Simulation summary

| crystal | space group | lab value | theory | remark | result |
|---|---|---|---|---|---|
| SrZr0.75Sn0.25O3/Ba0.5Sr0.5HfO3 on LaInO3(001) | - | - | a dielectric-dependent hybrid with spin–orbit coupling | this method failed a lab check: barrier for electrons | electron barrier from the first layer into the second -0.0605 eV |
| face-centered cubic Rh(100)/trigonal BaMg2As2(0001) stack, coincidence cell 2 | - | - | r2SCAN+rVV10 | - | shortest distance across 2.41 Å; interface dipole 2.40 eV |
| HfSe2 on MgPSe3 | - | - | HSE06 with r2SCAN's spin-orbit shift | - | calculated lower sheet's gap 3.04 eV; calculated upper sheet's gap 1.13 eV |
| cubic SrS(100)/rhombohedral InF3(11-20) stack | - | - | r2SCAN+rVV10 | - | work of separation 0.795 J/m²; shortest distance across 2.36 Å; interface dipole -1.76 eV |
| body-centered cubic V(100) on a trigonal CaMg2N2(0001) substrate | - | - | r2SCAN+rVV10 with HSE06 band edges | this method failed a lab check: a barrier's change between two metals on one substrate | electron barrier 0.812 eV; hole barrier 2.49 eV |
| orthorhombic Ni2Si (dinickel silicide) | #62 | bulk modulus 147 GPa (Pbnm, third-order Birch-Murnaghan fit to 75 GPa, X-ray diffraction) | r2SCAN meta-GGA | - | bulk modulus 215 GPa |
| cubic BP(111)A/hexagonal ZnO(0001)B stack, coincidence cell 2 | - | - | r2SCAN+rVV10 | - | work of separation 3.65 J/m²; shortest distance across 1.51 Å; interface dipole 1.04 eV |
| I23 Bi12SiO20(110) on F-43m ZnSe(110) | - | - | r2SCAN+rVV10 | - | work of separation 0.438 J/m²; shortest distance across 1.94 Å; interface dipole -0.904 eV |
| orthorhombic SrN6(001)/cubic InP(100) stack, coincidence cell 2 | - | - | r2SCAN+rVV10 | - | shortest distance across 1.77 Å |
| trigonal SiTe2(01-11)/triclinic HfZrO4(110) [baddeleyite (110)] stack | - | - | r2SCAN+rVV10 | - | shortest distance across 1.66 Å; interface dipole 0.962 eV |
| tetragonal Ti5Te4(110)/NaCl-type InTe(110) stack | - | - | r2SCAN+rVV10 | - | work of separation 0.641 J/m²; shortest distance across 2.83 Å; contact potential -0.612 eV |
| tetragonal PrOI(001)/tetragonal CuInS2(110) stack | - | - | r2SCAN+rVV10 | - | work of separation 0.186 J/m²; shortest distance across 3.57 Å; interface dipole -0.222 eV |